Computed values

Formula; Case; Method; Remark; Initial-state part of the Si 2p3/2 shift (relative to Si bonded to 3 O and C in gaseous APTES, after adding the adsorbate-free surface's work function) [eV]
ruthenium (0001) bearing a complete H adlayer in the fcc positions; Si atom (bonded to 3 O and C) of intact adsorbed (3-aminopropyl)triethoxysilane, coverage 0.63 per nm²; r2SCAN ΔSCF on r2SCAN+rVV10 geometries; "not checked against measurements; at best metastable, as a reacted form is lower"; 1.15